Simulation summary

Crystal; Space group; System; Functional; Remark; Ordinary Hall coefficient R0 at 295 K in a weak field parallel to a (negative for electron-like carriers) [×10⁻¹⁰ m³/C]; low-field ordinary RH (295 K, H ∥ c) [×10⁻¹⁰ m³/C]; 295 K ordinary Hall coeff. (low field, avg. over directions, − for electrons, + for holes) [×10⁻¹⁰ m³/C]
La3Ta2N6; No. 139; after r2SCAN structural relaxation; PBEsol + Boltzmann transport with a constant mean free path; "the same calculation in r2SCAN missed its lab check; so anisotropic that a polycrystal's value can lie far from the mean"; -26.2; -10.7; -21.0